Formula, Space group, Case, Theory, Remark, Result
tetragonal Ag2GaO4, #88, -, LDA, -, electronic DOS in a window of about ±0.4 eV centered on the Fermi energy 0.504 states/eV per atom
Cu2InGaTe4, I-4, "+2.25% biaxial strain in the (110) plane, other dimensions held", PBEsol, -, frequency of the lowest Γ-point optical mode (negative values denote imaginary frequencies) 55.02 cm^-1
InGaAl2Sb4, P3m1, -, r²SCAN, -, "theoretical direct gap Eg,dir 0.285 eV"
Mg2STe, P3m1, -, PBE0, -, "theoretical direct gap Eg,dir 3.030 eV"
trigonal H2As2ZrO6, #164, -, r²SCAN+D3(BJ), without LO-TO splitting, ω_max(Γ) 2303 cm^-1
monoclinic Ni4LiSb, #12, -, LDA, -, heat of formation -0.13 eV per atom
Sr2VWO6, Fm-3m, -, PBEsol+SOC, not the ground state, electronic DOS in a window of about ±0.2 eV centered on the Fermi energy 0.384 states/eV per atom; highest spin moment of any atom 0.756 μB; maximum on-site orbital magnetic moment (absolute value) 0.017 μB
monoclinic In4Pb, #12, -, SG4, -, volume 26.4 Å³/atom
cubic Nb6AlBi, #200, -, MACE-MPA-0 (machine-learned potential), -, heat of formation -0.11 eV per atom
orthorhombic MgHg2Be2S5, #44, -, r²SCAN, -, "theoretical direct gap Eg,dir 1.180 eV"
orthorhombic Co5Si, #65, -, PBEsol, -, heat of formation -0.20 eV per atom
monoclinic Cd2ZnSe3, #9, -, MACE-MPA-0 (machine-learned potential), -, volume 27.9 Å³/atom